First-principles data

r²SCAN run on tetragonal VIr, Cu incorporated on the Ir sublattice (Cu_Ir), 1 out of 16 finished: a-axis length = 2.730 angstrom, c = 3.648 angstrom, relative change in volume per atom = -0.402 %
HSE06 run on PtSnSe (Pca2₁, No. 29) finished: a-axis length = 6.285 angstrom, unit-cell edge length b = 6.301 angstrom, c = 6.259 angstrom, density = 10.53 g/cm3, average distance from each atom to its closest neighbor = 2.599 angstrom, mean interatomic distance between tin and its 4 nearest neighbouring atoms = 2.640 angstrom
PBEsol run on CuAu-type NiPt, Ga incorporated on the Pt sublattice (Ga_Pt), 1 out of 16 finished: a-axis length = 2.675 angstrom, c = 3.571 angstrom, avg. dopant–NN distance (12 neighbors) = 2.604 angstrom, relative change in volume per atom = -0.503 %
r²SCAN run on In5AlP6 (C2), Te substituting for P (site 3 of 3), 1 in 18 finished: a-axis length = 13.10 angstrom, unit-cell edge length b = 5.883 angstrom, c = 8.344 angstrom, avg. dopant–NN distance (4 neighbors) = 2.840 angstrom, relative change in volume per atom = 2.491 %
r²SCAN run on L12 Pt₃In, As incorporated on the In sublattice (As_In), 1 out of 8 finished: a-axis length = 4.007 angstrom, avg. dopant–NN distance (12 neighbors) = 2.817 angstrom, relative change in volume per atom = -0.562 %
HSE06 run on CaZn₂TeO₆ (R3, No. 146), F incorporated on the O sublattice (F_O) (site 1 of 2), 1 out of 24 finished: a-axis length = 5.383 angstrom, c = 14.48 angstrom, relative change in volume per atom = 1.746 %
r²SCAN run on Sr₂RhPtN (P4/mmm, No. 123), O incorporated on the N sublattice (O_N), 1 out of 6 finished: a-axis length = 5.320 angstrom, c = 3.754 angstrom, avg. dopant–NN distance (2 neighbors) = 1.990 angstrom, relative change in volume per atom = -0.302 %
r²SCAN run on K₂CaMgAs₂ (P4̄m2, No. 115), Si incorporated on the As sublattice (Si_As), 1 out of 8 finished: a-axis length = 4.802 angstrom, c = 7.820 angstrom, avg. dopant–NN distance (4 neighbors) = 2.882 angstrom, relative change in volume per atom = 0.724 %
r²SCAN run on La6Te3SeS2 (C2/m) finished: a-axis length = 7.562 angstrom, unit-cell edge length b = 13.11 angstrom, c = 7.732 angstrom, density = 6.232 g/cm3, average distance from each atom to its closest neighbor = 3.021 angstrom, β angle of the conventional unit cell = 109.0 degrees
r²SCAN run on Ti₃Se₄ (P6₃/m, No. 176), Hf incorporated on the Ti sublattice (Hf_Ti), 1 out of 12 finished: a-axis length = 9.913 angstrom, c = 3.599 angstrom, avg. dopant–NN distance (6 neighbors) = 2.647 angstrom, relative change in volume per atom = 1.286 %
r²SCAN run on InAl₄BAs₆ (P3m1, No. 156) finished: a-axis length = 3.976 angstrom, c = 19.57 angstrom
r²SCAN run on B4NP2As (Cm), Zn incorporated on the B sublattice (next to 3 As and 1 P), 1/16 substitution finished: a-axis length = 5.894 angstrom, unit-cell edge length b = 2.995 angstrom, c = 10.79 angstrom, avg. dopant–NN distance (4 neighbors) = 2.202 angstrom, relative change in volume per atom = 3.781 %
HSE06 run on Pd₂GeO₆, F incorporated on the O sublattice (F_O) (next to 2 Ge and 1 Pd) in a sheet, 1 out of 30 finished: a-axis length = 2.969 angstrom, unit-cell edge length b = 15.52 angstrom, distance between the outermost atomic planes = 2.208 angstrom, avg. dopant–NN distance (3 neighbors) = 2.149 angstrom, change in the in-plane area per atom = 0.793 %
r2SCAN+D3(BJ) run on TaWS₃Se (P1, No. 1), P incorporated on the Se sublattice (P_Se) (next to 2 Ta and 1 W), 1 out of 4 finished: a-axis length = 3.280 angstrom, unit-cell edge length b = 5.681 angstrom, c = 12.81 angstrom, avg. dopant–NN distance (3 neighbors) = 2.432 angstrom, relative change in volume per atom = -0.425 %
r²SCAN run on rock-salt MnN (Fm-3m), H substituting for N, 1 in 16 (remark: not the ground state) finished: a-axis length = 4.186 angstrom, avg. dopant–NN distance (6 neighbors) = 2.117 angstrom, relative change in volume per atom = -0.641 %
r²SCAN run on In6Al2P5Sb3 (Pm), Cd substituting for In (site 5 of 6), 1 in 12 finished: a-axis length = 7.390 angstrom, unit-cell edge length b = 4.217 angstrom, c = 14.29 angstrom, avg. dopant–NN distance (4 neighbors) = 2.605 angstrom, relative change in volume per atom = -0.627 %
r²SCAN run on ZrIn2Ga (I4/mmm) finished: a-axis length = 4.106 angstrom, c = 9.787 angstrom, density = 7.862 g/cm3, average distance from each atom to its closest neighbor = 2.903 angstrom, minimum distance between any two atoms = 2.903 angstrom
r²SCAN run on SrIr₅Zn₇ (C2, No. 5), Al incorporated on the Zn sublattice (Al_Zn) (next to 4 Ir and 6 Zn), 1 out of 14 finished: a-axis length = 10.36 angstrom, unit-cell edge length b = 8.565 angstrom, c = 5.511 angstrom, avg. dopant–NN distance (10 neighbors) = 2.700 angstrom, relative change in volume per atom = 0.081 %
r²SCAN run on MgAg2Sn (P4/mmm), In substituting for Sn, 1 in 8 finished: a-axis length = 4.284 angstrom, c = 4.218 angstrom, avg. dopant–NN distance (12 neighbors) = 3.005 angstrom, relative change in volume per atom = -0.122 %
r²SCAN run on ordered W₀.₆Mo₀.₄Ge₀.₄Si₁.₆ (C2/m, No. 12), Zn incorporated on the Ge sublattice (Zn_Ge), 1 out of 6 finished: a-axis length = 7.912 angstrom, unit-cell edge length b = 4.561 angstrom, c = 12.06 angstrom, avg. dopant–NN distance (10 neighbors) = 2.638 angstrom, relative change in volume per atom = -0.080 %
r²SCAN run on IrRhNi₂Al₄ (P4/mmm, No. 123) finished: a-axis length = 2.940 angstrom, c = 11.64 angstrom, density = 8.592 g/cm3, average distance from each atom to its closest neighbor = 2.518 angstrom, minimum distance between any two atoms = 2.498 angstrom
r²SCAN run on ZnGa3Al12 (P4/mmm) finished: a-axis length = 3.947 angstrom, c = 16.48 angstrom
r²SCAN run on PdAgO2 (P2/m) finished: a-axis length = 6.205 angstrom, unit-cell edge length b = 3.021 angstrom, c = 6.340 angstrom
r2SCAN+rVV10 run on Mo2Se3Te (Imm2) finished: a-axis length = 3.364 angstrom, unit-cell edge length b = 27.06 angstrom, c = 5.817 angstrom